Calculated properties

* NbSnS3Se [#156], substitutional P on the S site (PS) (site 6 of 6), 1 in 18: rVV10 density of states within about 0.4 eV of the Fermi level 0.381 states/eV per atom
* RuCo2Rh3Al6 [#25]: TM density of states within about 0.4 eV of the Fermi level 0.280 states/eV per atom
* Ca6Ag16N [#229], substitutional Hf on the Ca site (HfCa), 1 in 12: MS0 density of states within about 0.4 eV of the Fermi level 0.382 states/eV per atom
* Sr2Au3Bi [Fmmm], neutral Au vacancy (site 2 of 2), 36-atom cell: BEEF-vdW density of states within about 0.4 eV of the Fermi level 0.295 states/eV per atom
* MnFe2Ni4Ga [#38]: WC density of states within about 0.4 eV of the Fermi level 1.020 states/eV per atom, spin polarisation near the Fermi level -27.17 %, largest spin moment on one atom 2.858 μB
* Ti4SnN2O [P-6m2], neutral N interstitial, 32-atom cell: HSE density of states within about 0.4 eV of the Fermi level 0.360 states/eV per atom
* La2AgBi [#123], neutral Bi vacancy (VBi), 32-atom cell: HSEsol density of states within about 0.4 eV of the Fermi level 0.783 states/eV per atom
* Ag12Zn3Al [P4/mmm]: vdW-DF3-opt2 density of states within about 0.4 eV of the Fermi level 0.296 states/eV per atom